compound & case & method & remark & quadrupole coupling C_Q of ¹⁷O [MHz] & field-gradient asymmetry η \\
\hline
low-density a-InGaZnO$_4$ (ρ = 5.53 g/cm³) & O atom (bonded to 2 Ga and 1 Zn; 2.62 Å from the defect) at interstitial H (charge -1; as H on metal; nearest metals Ga at 1.7 Å, Ga at 2.0 Å, Zn at 2.9 Å, Ga at 2.9 Å and Ga at 3.4 Å) & DFT (r2SCAN) & such values missed their lab check; a learned potential made the glass; usually not the lowest form at this charge; includes a lasting rearrangement of the glass & 4.73 & 0.59 \\